DFT results

compound & space group & system & theory & remark & result \\
\hline
hexagonal Ru & No. 194 & unsupported (0001) film with a thickness of 1.71 nm, made, number of atomic layers: 8, T: 300 K, transport axis: [11-20] & r2SCAN & not checked against measurements & ballistic conductance per width 33.3 G₀/nm; ballistic conductance per cross-sectional area 1.51 ×10¹⁵ S/m²; ratio to the bulk's ballistic conductance per area 1.04; ratio to the bulk's conductivity (at the same constant relaxation time) 0.893 \\
cubic IrAl & No. 221 & unsupported (100) film with a thickness of 1.95 nm, made, 13 atomic layers thick, Al-terminated top and bottom, current in the [011] direction at 300 K & RPBE on rescaled r²SCAN geometries & not checked against measurements; the relaxation wasn't fully converged & ballistic conductance per width (Fermi level shifted by -0.2 eV) 8.49 G₀/nm; ballistic conductance per width (Fermi level shifted by -0.1 eV) 8.92 G₀/nm; ballistic conductance per width (Fermi level shifted by +0.1 eV) 11.2 G₀/nm; ballistic conductance per width (Fermi level shifted by +0.2 eV) 13.3 G₀/nm \\
cubic Ir & No. 225 & unsupported (110) film with a thickness of 0.68 nm, made, number of atomic layers: 5, T: 300 K, transport axis: [1-10] & PBEsol + non-self-consistent spin-orbit coupling on rescaled r²SCAN geometries & not checked against measurements; functionals differ widely on its moments & ballistic conductance per width (Fermi level shifted by -0.2 eV) 10.9 G₀/nm; ballistic conductance per width (Fermi level shifted by -0.1 eV) 11.9 G₀/nm; ballistic conductance per width (Fermi level shifted by +0.1 eV) 12.6 G₀/nm; ballistic conductance per width (Fermi level shifted by +0.2 eV) 12.6 G₀/nm \\
cubic NiAl & No. 221 & unsupported (111) film with a thickness of 0.74 nm, made, 9 atomic layers thick, Al-terminated top and bottom, top side covered with 7.1 ordered N adatoms per nm², current in the [10-1] direction at 300 K & r2SCAN & not checked against measurements & ballistic conductance per width (Fermi level shifted by -0.2 eV) 3.45 G₀/nm; ballistic conductance per width (Fermi level shifted by -0.1 eV) 4.19 G₀/nm; ballistic conductance per width (Fermi level shifted by +0.1 eV) 4.75 G₀/nm; ballistic conductance per width (Fermi level shifted by +0.2 eV) 4.27 G₀/nm \\